Simulation summary

Calculations on Ta₃Co (Cmmm, no. 65) (under 8 GPa pressure) with PBEsol+SOC yield a density of states within about 0.2 eV of the Fermi level of 1.094 states/eV per atom and a mean Fermi velocity of 2.952 10⁵ m/s.
Calculations on Sc₅SeTe₄ (R-3m, no. 166) with MACE-MPA-0 (machine-learned potential) yield an elastic constant C44 of 45.44 GPa, a Poisson's ratio (Hill average) of 0.296, a longitudinal speed of sound in a polycrystal of 4.269 km/s, a transverse speed of sound in a polycrystal of 2.299 km/s and an elastic Debye temperature of 262.8 K.
With rev-vdW-DF2, we obtain for ScPS₄ (P-1, no. 2) a volume of 21.6 Å³ per atom.
With GGA-PBEsol, we obtain for CaCoNi₃O₈ (R-3m, no. 166) (remark: without LO-TO splitting) a highest zone-center phonon of 608 cm⁻¹.
Calculations on BaZn2 (Imma) with SOGGA yield a volume of 24.0 Å³ per atom.
Calculations on PtSe (R-3m, no. 166) with r²SCAN+rVV10 yield an elastic constant C13 of 41.81 GPa, an elastic constant C33 of 74.34 GPa, an elastic constant C44 of 24.82 GPa and a Poisson's ratio (Hill average) of 0.313.
With r²SCAN, we obtain for Hf₂CrMn (Fm-3m, no. 225) a density of states within about 0.2 eV of the Fermi level of 0.585 states/eV per atom, a mean Fermi velocity of 3.517 10⁵ m/s, a spin polarisation near the Fermi level of -73.13 % and a largest spin moment on one atom of 2.888 μB.
Calculations on thiourea (CH₄N₂S) (Pnma, no. 62) (-1.2% axial strain in the [001] direction) with r²SCAN yield an electron effective mass of 1.43 electron masses.